DFT results

We ran HISS on the (010) surface of Be2Zn3SSe4 [Cm] (5.7 Å film) and found that its ionization energy is 6.79 eV.
When the point defect In_Ge in Rh₂CaGeP [No. 107] (20% In) is calculated with r2SCAN, the lattice constant a is 4.070 Å, the lattice constant c is 10.34 Å, the mean distance from the doped site to its 5 nearest neighbours is 2.621 Å and the change in volume per atom is 2.262 %.
We ran HSE06 on the (110) surface of V2In [I4/mmm] (8.9 Å film) and found that its calculated band gap is 0.00 eV.
We ran PBEsol on the point defect Y_V (site 1 of 3) in V₃Ba₂O₉ [No. 4] (1 in 6) and found that its net spin moment of the cell is 0.000 μB and its largest spin moment on one atom is 0.000 μB.
When Tl substituting for Cd in CdZn2Te3 [Cc] (1 in 6) is calculated with TM (remark: doubtful: it includes the strain energy of another functional's geometry), the substitution energy is 1.25 eV.
We ran HSE06 on a (100) slab of ZrYAs [No. 139] (8.1 Å film) and found that its calculated band gap is 0.00 eV.
When a (001) slab of W₅V₄ [No. 12] (6.5 Å film) is calculated with HSE12s, the calculated band gap is 0.00 eV.
We ran EAM (force field) on Al₁₈Ni₃TiTa₂ [No. 5] and found that its shear modulus (Hill average) is 29.97 GPa, its Young's modulus (Hill average) is 80.11 GPa, its highest zone-centre vibration of the computed cell is 306.7 cm⁻¹, its energy of mixing from TiNiAl6 and TaNiAl6 in the C2 structure is -0.069 meV/atom, its Poisson's ratio (Hill average) is 0.337 and its longitudinal speed of sound in a polycrystal is 5.124 km/s.